Computed values

- nickel monosilicide (Pnma), chromium dopant on a silicon site, rich limits set by the pure elements or spontaneous vacancies, ignoring other compounds: r²SCAN (remark: not checked against measurements) Cr impurity formation energy in the Ni-rich limit, referenced to bulk Cr 0.73 eV, Cr impurity formation energy in the Si-rich limit, referenced to bulk Cr 1.67 eV
- aluminum antimonide, zirconium dopant on an aluminum site, charge +1, no free-carrier scattering: PBEsol (partly with r2SCAN force constants) + T-matrix and Boltzmann transport (remark: the same calculation in r2SCAN missed its lab check on dopants that give free carriers; the defect's scattering is probably a little low) κ$_{ph}$ (T = 300 K, n$_{def}$ = 1 × 10¹⁷ cm⁻³) 40.5 W m⁻¹ K⁻¹, lattice thermal conductivity (LTC) with 1 × 10^18 defects/cm^3 at T = 300 K 38.8 W m⁻¹ K⁻¹, phonon contribution to the thermal conductivity at 300 K with 1 × 10¹⁹ defects per cm³ 30.6 W m⁻¹ K⁻¹, κ$_{ph}$ (T = 300 K, N$_{def}$ = 1 × 10²⁰ cm⁻³) 16.0 W m⁻¹ K⁻¹, phononic thermal conductivity at 300 K with 1 × 10²¹ defects per cubic centimetre 5.66 W m⁻¹ K⁻¹
- unpassivated Au(111) surface, reaction WF6 → WF5* + F* (dissociative adsorption), 1.16 nm² cell: r2SCAN+rVV10 (remark: not checked against measurements) precursor-state adsorption energy before reaction (negative = bound) -0.40 eV
- amorphous oxide of Ga and Zn in the atomic ratio 1:5, Zn atom (bonded to 4 O at 1.91 to 2.08 Å), defect-free, quenched sample 3: HSE06 on r2SCAN geometries (remark: such values missed their lab check; a learned potential made the glass) ⁶⁷Zn quadrupolar coupling constant C_Q -22.4 MHz